According to r2SCAN+rVV10, Pbcn Hf$_{0.5}$Zr$_{0.5}$O$_2$ (coherent with the (001) plane of the polar phase at 0% biaxial strain, in its own most stable orientation, one SQS supercell (Hf$_{16}$Zr$_{16}$O$_{64}$)) has an effective coordination of Hf atoms of 5.9, a mean bond length of hafnium atoms of 2.092 Å, an effective coordination of Zr atoms of 5.8, a mean bond length of zirconium atoms of 2.106 Å, an effective coordination of O atoms of 2.9 and a mean bond length of oxygen atoms of 2.099 Å.

At the r2SCAN+rVV10 level, polar orthorhombic (Pca21) HfO2 ((001) film at -1% biaxial strain) shows an effective coordination of Hf atoms of 6.8, a mean bond length of hafnium atoms of 2.124 Å, an effective coordination of O atoms of 3.4 and a mean bond length of oxygen atoms of 2.122 Å.